When SiP2O6F2 in P-3 (+1.5% biaxial strain in the (0001) plane) is calculated with HSE06+D3, the computed band gap is 8.45 eV. We ran rev-vdW-DF2 on HfTaSnS6 (hafnium tantalum tin sulfide) in Cm (on the lattice of HfVSnS6) and found that its computed band gap is 0.00 eV. We ran PBEsol+DMFT on CoAl6Ge2 in P-62m (P-62m order with 50% unlike pairs) and found that its computed band gap is 0.00 eV. When ordered Cd0.5Hg0.5Se0.5Te0.5 in Pmm2 is calculated with HSEsol, the computed band gap is 0.43 eV. When Mg6MnAs2 (magnesium manganese arsenide) in P-62m (+1.5% uniaxial strain along [0001]) is calculated with HSE12s, the computed band gap is 0.00 eV. We ran r2SCAN on YGa2Sb (yttrium gallium antimonide) in P4/mmm and found that its computed band gap is 0.00 eV. We ran SOGGA on FrMnBi in P4/nmm and found that its computed band gap is 0.34 eV. When CO2 (carbon dioxide) in Cmce (at 2 GPa) is calculated with r²SCAN+rVV10 (remark: doubtful), the computed band gap is 7.37 eV. When Nb2PbO6 (niobium lead oxide) in C2/c is calculated with r2SCAN, the computed band gap is 3.22 eV. When Ca2Zn4AlSn3 in C222 is calculated with SG4, the computed band gap is 0.00 eV. We ran PBEsol on Ca5MgTe5S in Cm (+1.5% biaxial strain in the (100) plane) and found that its computed band gap is 1.42 eV. We ran N12-SX on InGa2BAs4 in P-4m2 and found that its computed band gap is 1.03 eV.